Simulation summary

| Crystal | Symmetry | System | Theory | Remark | Result |
|---|---|---|---|---|---|
| ZnSn5O6 | P4mm | - | rev-vdW-DF2 | - | hole mass (harmonic mean over directions) 1.247 m_e |
| Al3InP4 | P-43m | +1% biaxial strain in the (001) plane | PBE+D3 | - | hole mass (harmonic mean over directions) 0.349 m_e; energy relative to the unstrained cell 1.522 meV/atom; mean in-plane stress, positive in tension 1.115 GPa |
| Y2InGaO6 | P-6m2 | -1% biaxial strain in the (10-10) plane | DFT-PBEsol | - | hole mass (harmonic mean over directions) 1.125 m_e; energy relative to the unstrained cell 2.053 meV/atom; mean in-plane stress, positive in tension -2.325 GPa |
| WMoTe4 | C2/m | +0.75% uniaxial strain along [010] | rev-vdW-DF2 | doubtful | hole mass (harmonic mean over directions) 1.468 m_e |
| YSc4GaN6 | Cm | on the lattice of YSc4InN6 | AM05 | - | hole mass (harmonic mean over directions) 0.403 m_e |
| PbCdSSe | R3m | - | DFT-PBEsol | - | hole mass (harmonic mean over directions) 0.415 m_e |
| alpha-lithium gallate | R-3m | +2.4% uniaxial strain along [11-20] | WC | doubtful | hole mass (harmonic mean over directions) 1.606 m_e |
| SrBi2O4 | - | two-dimensional structure | DFT-PBE | - | hole mass (harmonic mean over directions) 2.574 m_e |
| SnGe3Se3Te | Pm | +0.75% uniaxial strain along [010] | rev-vdW-DF2 | - | hole mass (harmonic mean over directions) 0.322 m_e; energy relative to the unstrained cell 0.203 meV/atom; uniaxial stress, positive in tension 0.344 GPa |
| moschelite (mercurous iodide) | - | - | DFT (LDA) | - | hole mass (harmonic mean over directions) 0.452 m_e |
| tungsten(VI) oxide | P4/nmm | -1% biaxial strain in the (100) plane | PBE+SOC | doubtful | hole mass (harmonic mean over directions) 1.687 m_e |
| Ge2Si3 | R3m | +3% biaxial strain in the (0001) plane | GFN1-xTB (tight binding) | doubtful: the gap is so narrow that the bands may be inverted | hole mass (harmonic mean over directions) 0.307 m_e |